When an added sulfur atom in amorphous WSi2 (average over simulation cells, zero-point energy not included) is calculated with PBEsol on rescaled r2SCAN geometries (remark: not checked against measurements; a most stable site has a host atom moved to another place, and a lower one may have been missed; a learned potential made the glass), the solution energy at the most stable site (per atom, from triplet S2 gas) is -1.07 eV. We ran LAK on r2SCAN geometries on a Zn atom (bonded to 4 O; 3.56 Å from the defect) at an O vacancy with one H 2.6 Å away (charge +1; as H on metal; the missing O was bonded to 1 In and 3 Zn; the metals nearest to the vacant site are Zn at 2.4 Å, Zn at 2.6 Å, Zn at 2.7 Å, In at 2.9 Å and Zn at 3.1 Å) in amorphous In-Zn oxide (In:Zn = 1:5) (remark: such values missed their lab check; a learned potential made the glass; includes a lasting rearrangement of the glass) and found that its quadrupole coupling C_Q of ⁶⁷Zn is 14.5 MHz. When the band of the umbrella of CH3 bonded to Si (3 modes per cell) at the reacting site before the step O-SiMe3* + MoO2Cl2 → O-MoO2Cl* + SiMe3Cl (earlier: SiMe3(NMe2) binds at O-H and loses NMe2 as HNMe2) on low-cristobalite SiO2(101) (single-silanol coverage: 4.9 nm⁻²) (A_cell = 1.6 nm²) is calculated with r2SCAN+rVV10 (remark: not checked against measurements), the infrared intensity (per cell, field normal to the surface) is 19 km/mol. When Be on Al's site next to Ge on Al's site in wurtzite AlN (P63mc) (charge -1, spin 1/2, about Cs symmetry, nucleus: Ge with 4 N at 1.95 to 2.00 Å, part of the defect and with the most spin) is calculated with r2SCAN on HSE06 geometries (remark: this charge is never the stable one; the sign means little, as η is near 1), the quadrupole coupling eQVzz/h of ⁷³Ge is -17.1 MHz. When N(CH3)2/NbSi2(10-12) (Si-terminated, Si precoverage 13.7 nm⁻²) (lateral cell area: 1.53 nm²) is calculated with rev-vdW-DF2 (remark: the surface itself rearranges; the layer rearranges into a higher form than its reference, and a lower one may exist; the layer has a lower arrangement that the search missed), the net Bader charge on the adsorbate is -0.72 e, the work function change on adsorption is -0.29 eV and the highest harmonic wavenumber of the adsorbate is 2997 cm-1. We ran r²SCAN on Cd impurity in niobium mononitride (P-6m2, No. 187) (element-rich limits at μi = μi(pure element) or where a vacancy formation energy reaches zero, other compounds neglected) (remark: not checked against measurements; a structure wasn't relaxed in its final electronic state; a lower, disordered structure isn't counted; this route is in doubt) and found that its equilibrium activation energy of diffusion as an interstitial, from its most stable site (Nb-rich) is 10.77 eV and its equilibrium activation energy of diffusion as an interstitial, from its most stable site (N-rich) is 13.42 eV. We ran r2SCAN ΔSCF on a Zn atom (neighbours O at 1.96, 2.00, 2.06 and 2.14 Å; H at 1.67 Å; nearest metal In at 3.00 Å; 1.67 Å from the defect) at interstitial H (charge -1; as H on metal; nearest metals Zn at 1.7 Å, In at 1.9 Å, In at 2.7 Å, In at 3.1 Å and In at 3.2 Å) in amorphous In-Zn oxide (In:Zn = 2:1) (remark: not checked against measurements; a learned potential made the glass; usually not the lowest form at this charge; without the cell's charged background, about 0.2 eV higher per unit of positive charge) and found that its core-level Zn 2p binding-energy shift (relative to its element's mean in the defect-free film) is -0.39 eV. We ran r²SCAN on an In atom (bonded to 6 O; 3.51 Å from the defect) at an O vacancy (charge +2; the missing O was bonded to 4 In; nearest metals In at 2.1 Å, In at 2.3 Å, In at 2.6 Å, In at 2.7 Å and In at 3.3 Å) in amorphous In2O3 (a-In2O3) (remark: such values missed their lab check, which had only other elements; a learned potential made the glass) and found that its quadrupole coupling C_Q of ¹¹⁵In is 146 MHz and its field-gradient asymmetry η is 0.47. When the band of the bend of OH bonded to Hf (one mode per cell) at the reacting site before the step O-H* + HfCl4 → O-HfCl3* + HCl on a-HfO2 surface at a coverage of 6.7 OH/nm² (A_cell = 1.2 nm²) is calculated with rev-vdW-DF2 (remark: not checked against measurements; one small patch, and a learned potential made the glass), the infrared intensity (per cell, field normal to the surface) is 9.7 km/mol. We ran r2SCAN+rVV10 on the band of the antisymmetric C-H stretch of CH3 bonded to Si (6 modes per cell) at the reacting site after the step S-H* + SiMe3(NMe2) → S-SiMe3* + HNMe2 on zincblende ZnS(110) surface with one H2S adsorbed per surface Zn atom and 1/3 of the molecules dissociated to SH + H (A_cell = 1.2 nm²) (remark: not checked against measurements; the product may have lower forms) and found that its infrared intensity (per cell, field normal to the surface) is 3.3 km/mol. When an O atom (bonded to 3 In and 1 Zn; 3.82 Å from the defect) at two interstitial H from a split H2 (charge 0; as one H on metal and a hydroxyl; the metals nearest to either H are In at 1.8 Å, Zn at 2.3 Å, Zn at 2.4 Å, In at 2.8 Å and In at 2.8 Å) in amorphous ternary oxide containing indium and zinc in a mole ratio of 5 to 1 is calculated with r²SCAN (remark: not checked against measurements; a learned potential made the glass; with the core hole its sign may differ), the initial-state O 1s binding-energy shift (relative to its element's mean in the defect-free film) is 0.30 eV and the initial-state O 1s binding-energy shift (relative to the same atom without the defect) is -0.05 eV. When H3O⁺-assisted HF scission of the B–N bond in B(NH2)2–NHB(NH2)2 in water (boron nitride cluster model) (3 extra explicit H2O, [preassociated etchant] = 1 M, associative mechanism) is calculated with PBE0-D3(BJ)/SMD//B3LYP-D4 (remark: this method missed its lab check; probably overstates the barrier, as another protonated group would leave first), the Gibbs energy barrier at 25 °C (largest rise from the reactants or any minimum reached first) is 80.0 kJ/mol and the log10 of the Eyring rate per bond in s⁻¹ (25 °C, 1 mol/L of preassociated etchant) is -1.2. When W on Si's site in IrSi (Pnma) (rich limits set by the pure elements or spontaneous vacancies, ignoring other compounds) is calculated with optB86b-vdW on r2SCAN geometries (remark: not checked against measurements), the solution energy (Ir-rich, W from bulk W) is 1.02 eV and the solution energy (Si-rich, W from bulk W) is 2.31 eV. We ran rev-vdW-DF2 on an ordered monolayer of the phosphonic acid C11H23O3P (R-PO(OH)2 → RPO3H* + ½ H2, R = undec-10-enyl) on clean rhodium (111) surface (molecules packed at 3.22 per nm², 1 to a cell) (remark: this kind of calculation missed its lab check) and found that its monolayer thickness (from the uncoated surface's top atom to the molecules', not counting H) is 11.4 Å. When V_O–F complex near the a-ZrO2/a-Al2O3 interface (depth in a-ZrO2 = 0.6 Å, relative to interface 1) is calculated with HISS (remark: one site in one model; shallow levels aren't counted), the stable charge across the gap of amorphous ZrO2 is 1 e. When an ordered monolayer of the amine C12H27N (R-NH2 → RNH2*, R = dodecyl) on uncoated hexagonal La2O3 (0001) (molecules packed at 2.99 per nm², 2 to a cell) is calculated with rev-vdW-DF2, the number of gauche bonds in the tails is 0 per cell, the mean number of bonds to the surface is 1 per molecule and the mean bond length from the molecule's N to the surface's La is 2.73 Å. When the band of the antisymmetric deformation of CH3 bonded to N (mixed with the umbrella of CH3 bonded to N; 8 modes per cell) at the reacting site after the step SiMe2(NMe2)2 → SiMe2(NMe2)* + NMe2* on bare α-Al2O3(0001) (1.4 nm² cell) is calculated with r2SCAN+rVV10 (remark: not checked against measurements; other bonds also changed, which the equation doesn't show; the product may have lower forms), the infrared intensity (per cell, field normal to the surface) is 24 km/mol. When an O atom (bonded to 1 In and 2 Zn; to 2 In and 2 Zn without the defect; 3.93 Å from the defect) at an O vacancy holding one H (charge -1; as H on metal; the missing O was bonded to 1 In and 3 Zn; nearest metals Zn at 1.3 Å, In at 2.0 Å, Zn at 2.1 Å, Zn at 2.3 Å and Zn at 3.1 Å) in amorphous ternary oxide containing indium and zinc in a mole ratio of 1 to 3 is calculated with HSE06 on r2SCAN geometries (remark: such values missed their lab check; a learned potential made the glass; it may ionize in a larger cell; metals trap two of the electrons, and in HSE06 such forms are almost never as stable as charge +1), the quadrupole coupling C_Q of ¹⁷O is 3.78 MHz. When the reaction Co(iPr-dad)2* → Co(CH3CH(CH3)NCHCNCH(CH3)CH3)(iPr-dad)* + H* on Si-terminated CoSi2(111) precovered with 6.1 Co per nm² (1.49 nm² cell, iPr-dad: 1,4-diisopropyl-1,4-diazabutadiene) is calculated with rev-vdW-DF2 (remark: this method missed its lab check on clean surfaces' barriers), the activation barrier from the adsorbed reactant is 0.06 eV and the energy of the transition state relative to the gas-phase reactant is -3.44 eV. We ran PBEsol on r2SCAN+rVV10 geometries on perovskite BaTiO3 with 6 Sr for Ba and 6 Hf for Ti in 8 formula units (one quasi-random cell, stress-free, space group Cc, pseudocubic axes a ≤ b ≤ c) (remark: not checked against measurements) and found that its mean Born effective charge of Hf along a is 5.98 e, its mean Born effective charge of Hf along b is 5.98 e, its mean Born effective charge of Hf along c is 5.77 e, its mean Born effective charge of Ti along a is 6.04 e, its mean Born effective charge of Ti along b is 6.04 e and its mean Born effective charge of Ti along c is 5.60 e. We ran r²SCAN on an O atom (bonded to 3 In and 1 Zn; 2.70 Å from the defect) at interstitial H (charge -1; as H on metal; nearest metals Zn at 1.8 Å, In at 2.0 Å, In at 2.1 Å, Zn at 2.9 Å and Zn at 2.9 Å) in amorphous ternary oxide containing indium and zinc in a mole ratio of 1 to 2 (remark: not checked against measurements; a learned potential made the glass; usually not the lowest form at this charge; includes a lasting rearrangement of the glass; without the cell's charged background, about 0.2 eV higher per unit of positive charge; with the core hole its sign may differ) and found that its initial-state O 1s binding-energy shift (relative to its element's mean in the defect-free film) is -0.32 eV and its initial-state O 1s binding-energy shift (relative to the same atom without the defect) is 0.09 eV. When a C atom (bonded to H and 2 C, and to 2 Ta of the surface; C-C 1.50 Å, C-surface Ta 2.37 to 2.45 Å) of intact adsorbed pyridine on bare Ta(110) surface (surface coverage 0.81 nm⁻²) is calculated with PBEsol ΔSCF on r2SCAN+rVV10 geometries (remark: its lab check passed, but had no case like this), the core-level C 1s binding energy (from the Fermi level, calibrated to one measured line) is 284.34 eV. We ran harmonic transition-state theory on r2SCAN+rVV10//rev-vdW-DF2 on the reaction SiCl4* → SiCl3* + Cl* on Si-terminated tetragonal WSi2(112) precovered with 8.0 Cl per nm² (1.24 nm² cell) (remark: the same calculation in rev-vdW-DF2 missed its lab check on clean surfaces' barriers; the layer has a lower arrangement that the search missed; the barrier may be too high, as the path starts above the reactants' lowest state; the surface itself rearranges; the layer rearranges into a higher form than its reference, and a lower one may exist; may include a further rebuilding of the surface; may be too fast, as any rise to the separated fragments isn't counted) and found that its log10 of the reaction probability per collision from the gas (300 °C, if the layer doesn't block it) is -29.7. We ran PBEsol on the band of the rock of NH2 bonded to Hf (one mode per cell) at the reacting site after the step N-Hf(NH2)(NEtMe)2* + NH3 → N-Hf(NH2)2(NEtMe)* + HNEtMe (earlier: Hf(NEtMe)4 binds at N-H and loses NEtMe as HNEtMe, then NH3 replaces the grafted group's NEtMe with NH2, releasing HNEtMe) on β-Si3N4(0001) functionalized with NH2 at 6.0/nm² and NH at 6.0/nm² (A_cell = 1.5 nm²) (remark: not checked against measurements; the product may have lower forms; less sure, as it couples to atoms that were held; rough, from few k-points) and found that its infrared intensity (per cell, summed over both in-plane directions) is 8.6 km/mol.